DFT results

Q: What does RPBE at r2SCAN's lattice give for interstitial H in zinc-blende AlAs (F-43m) (charge -1, C2v symmetry) (remark: the cell may be too small)?
A: The mean distance from H to 2 Al neighbours (for the defect's H, 64-site cell, one k-point) is 1.879 Å.

Q: What does RPBE at r2SCAN's lattice give for O on N's site next to interstitial H in wurtzite AlN (P63mc) (charge 0, Cs symmetry)?
A: The mean distance from H to 2 Al neighbours (for the defect's H) is 1.698 Å and the mean distance from O to 2 Al neighbours (for the defect's O) is 1.879 Å.